crystal & space group & functional & remark & magnetization M [Bohr magnetons per atom] \\
\hline
Pb₂BiF₇ & Imm2 & DFT-PBEsol & - & 0.00 \\
Rb₂LiBi & P6₃/mmc & HSE06+D3 & - & 0.00 \\
CuGa & C2/m & DFT-r2SCAN & - & 0.00 \\
double perovskite Cs₂NaScBr₆ & - & r2SCAN+rVV10 & - & 0.00 \\
tungstenite (WS₂) & P6₃/mmc & r2SCAN+rVV10 & - & 0.00 \\
SmMgAu2 & Fm-3m & DFT-r2SCAN & 4f moments left out & 0.00 \\
Zr₂TlN & P6₃/mmc & DFT-r2SCAN & - & 0.00 \\
Pb₃Mg₄TiO₁₂ & Pbca & r2SCAN+rVV10 & - & 0.00 \\
LaAc₂O₃Br₃ & C2/m & DFT-r2SCAN & - & 0.00 \\
Pb6I7Br7 & C2/m & r2SCAN+rVV10 & - & 0.00 \\
CaBe₂N₂ & I4/mcm & DFT-r2SCAN & - & 0.00 \\
CsNaWO4 & I-4 & DFT-r2SCAN & - & 0.00 \\
CuCrVO₇ & P1 & r2SCAN+U & - & 0.00 \\
Sr₅Ni₃Al₂O₁₄ & C2 & DFT-r2SCAN & - & 0.00 \\
Sr₂PdAu & Fm3̄m & DFT-r2SCAN & - & 0.00 \\
HfIr₃B₄ & P6₃/m & DFT-PBEsol & - & 0.00 \\
WOsSi3 & I4mm & DFT-r2SCAN & - & 0.00 \\
Mg2Au3PaO6 & P63/mcm & DFT-r2SCAN & - & 0.00 \\
ZrSiSe & P4/nmm & r2SCAN+rVV10 & - & 0.00 \\
Na4(O2)(OH)2 & Cm & DFT-r2SCAN & - & 0.00 \\
Mn3InC & Pm-3m & DFT-r2SCAN & the magnetic order is undecided & 0.00 \\
LiAsClF₅ & P1 & r2SCAN+rVV10 & - & 0.00 \\
MgWO₃ & P1̄ & DFT-r2SCAN & - & 0.00 \\
matlockite-type NdOCl & - & DFT-r2SCAN & 4f moments left out & 0.00 \\
ScIrBi & Cmcm & r2SCAN+rVV10 & - & 0.00 \\
Ce₄B₂C₃N & Amm2 & r2SCAN+rVV10 & - & 0.00 \\
LaRe4Si2 & Cmmm & DFT-PBE & - & 0.00 \\
CsCu₄Au₄ & P4/mmm & DFT-PBE & - & 0.00 \\
Ru4AlSi3 & P4/mmm & DFT-r2SCAN & - & 0.00 \\
CsSiBr₃ & P2₁/m & r2SCAN+rVV10 & - & 0.00 \\
SmTiO₃Cl & C2/m & DFT-r2SCAN & 4f moments left out & 0.00 \\
K2ZrBr2Cl4 & P4/mnc & r2SCAN+rVV10 & - & 0.00 \\